Simulation summary

With PBEsol+DMFT, we obtain for D022 NbAl3 a largest long-lived d-shell local moment in the paramagnetic state of 0.000 Bohr magnetons and a largest instantaneous d-electron local moment of 1.699 Bohr magnetons.
With r2SCAN meta-GGA, we obtain for the point defect Sc_Ti in Ti3Sn (space group Pm-3m) (Sc doping level: 16.7%) a density of states N(E) averaged over approximately EF ± 0.4 eV of 1.348 states/eV per atom.
With r²SCAN+rVV10, we obtain for the (0001) Ni3Cu2Al surface (space group P-3m1) (12.3 Å thick film) a work function of 5.02 eV.
Calculations on Sc4ZnPt7 (space group P1) (short dopant–dopant distance) with rev-vdW-DF2 yield a density of states N(E) averaged over approximately EF ± 0.4 eV of 0.369 states/eV per atom.
With mTASK, we obtain for a free-standing 2D crystal of ordered HfS0.5Se1.5 (space group Pmn2_1) (1-layer slab) a mh* (harmonic average over directions) of 0.234 mₑ.
With r2SCAN meta-GGA, we obtain for a (010) film of TiNi5 (about 10 Å thick) a density of states N(E) averaged over approximately EF ± 0.2 eV of 1.071 states/eV per atom.
With r2SCAN meta-GGA, we obtain for the (10-10) Hf3RhPd2Al3 surface (space group P-62m) (18.6 Å thick film) a work function of 3.97 eV.
Calculations on Ag2Cu3Al8 (space group Cmmm) with r2SCAN meta-GGA yield a density of states N(E) averaged over approximately EF ± 0.4 eV of 0.242 states/eV per atom.
Calculations on the point defect V_Sn^0 in Zr5Sn3Si (space group P6_3/mcm) (36-atom simulation cell, with respect to the elemental phases) with DFT (PBEsol) yield a ΔEf of 4.05 eV.
With PET-OMat-S (machine-learned potential), we obtain for the point defect Br_S (site 1 of 4) in TiMo3S4Se4 (space group P3m1) (1 in every 16 substituted) (remark: doubtful: it includes the strain energy of another functional's geometry) an energy of substitution of 0.91 eV.
With DFT (PBEsol), we obtain for the point defect Ga_In^0 (site 2 of 2) in ordered In0.5Ga0.5Sb (space group R3m) (supercell of 32 atoms) a density of states N(E) averaged over approximately EF ± 0.4 eV of 0.073 states/eV per atom.
Calculations on the (010) Hf5Ga surface (space group Cmmm) (6.5 Å thick film) with DFT (PBEsol) yield a work function of 4.13 eV.
With DFT (PBEsol), we obtain for the (101) Ca4SnP surface (space group P4/mmm) (8.2 Å thick film) a surface energy of 0.52 J/m2.
With HSE06 hybrid DFT, we obtain for the (11-20) TlCoBiCl6 surface (space group P312) (6.7 Å thick film) an electron affinity of 3.69 eV.
Calculations on the (010) surface of AgTeI (space group C2/m) (6.3 Å film) with r2SCAN meta-GGA yield a work function of 5.48 eV.
With SevenNet-l3i5 (machine-learned potential), we obtain for Sc3Sb2S (space group P-3m1) an average volume per atom of 22.8 Å³ per atom.
With optB88-vdW, we obtain for the (0001) surface of BaPb3 (space group R-3m) (14.2 Å film) a work function of 3.42 eV.
With DFT-LDA, we obtain for the (001) Ti5Ir6Zn surface (space group Immm) (18.5 Å thick film) (remark: doubtful: it includes the strain energy of another functional's geometry) a surface energy of 3.15 J/m2.
Calculations on the (100) CdSbP surface (space group C2) (6.6 Å thick film) with HSE06 hybrid DFT yield a theoretical Eg (direct) of 0.416 eV.
Calculations on Zr4CoGa (space group P4/mcc) with PET-OMat-S (machine-learned potential) yield an average volume per atom of 19.5 Å³ per atom.
Calculations on La6SbAs2Br6 (space group P-31m) with r²SCAN+D3(BJ) yield a density of states N(E) averaged over approximately EF ± 0.4 eV of 0.368 states/eV per atom and an alloy formation enthalpy from the P-3m1 parent compounds La2SbBr2 and La2AsBr2 of 7.269 meV/atom.
With vdW-DF2, we obtain for Pt5AgZn6 (space group Cmmm) a density of states N(E) averaged over approximately EF ± 0.4 eV of 0.234 states/eV per atom.
Calculations on ScIrCoIn (space group F-43m) with r²SCAN+SOC yield a density of states N(E) averaged over approximately EF ± 0.4 eV of 0.399 states/eV per atom.
Calculations on the (110) surface of LiCN (space group Pnma) (10.1 Å film) with PBEsol+D3(BJ) (remark: doubtful: it includes the strain energy of another functional's geometry) yield a surface energy of 0.35 J/m2.